Calculated properties

Compound & Symmetry & Functional & Result \\
\hline
Sn8Pd7 & P2/m & r2SCAN meta-GGA & average nearest-neighbor distance around Sn (CN = 5) 2.774 angstrom \\
SnAl2LaSi & Cmcm & DFT (PBEsol) & average nearest-neighbor distance around Sn (CN = 5) 2.754 angstrom \\
SnBa4Si2Ge9 & Cm & DFT (PBEsol) & average nearest-neighbor distance around Sn (CN = 5) 2.842 angstrom; average nearest-neighbor distance around Si (CN = 5) 2.654 angstrom \\